DFT results

Formula & Functional & E_ads(O) from RPBE [eV] \\
\hline
(110)-oriented B20 manganese monogermanide surface & RPBE & 0.045 \\